DFT results

GaAl₂As₃ (Pmn2₁), (1 0 0) face, 6.0 Å thick by r2SCAN+SOC -> EA 4.90 eV
Co2Ni2GeSi3 (Fmm2), (110) surface, 11.0 Å film by BEEF-vdW (remark: doubtful: it includes the strain energy of another functional's geometry) -> E_surf 1.24 J m-2
Na₄SnSe₄ (P4̄2₁c), (1 0 1) face, 10.8 Å thick by PBEsol+D3(BJ) -> IP 4.70 eV
MgHf₄N₅ (I4/m) by r2SCAN -> N(E) within ~0.4 eV of EF 0.196 states/eV per atom
Gd3Ni3Al2Ga (Amm2) by WC -> total magnetic moment per atom 2.37 Bohr magnetons per atom
K2RuBr6 (C2/m), (110) surface, 11.7 Å film by r2SCAN+D3(BJ) -> IP 5.89 eV
ZrNiCuAl (P6̄m2), (112̄0) face, 4.1 Å thick by r2SCAN -> E_vac − EF 4.33 eV
CaScCuSe₃ (Cmcm), Cd-for-Cu substitution, 1 in every 6 substituted by HSE06 -> computed largest gap near EF 1.537 eV, computed HOMO-LUMO gap 0.000 eV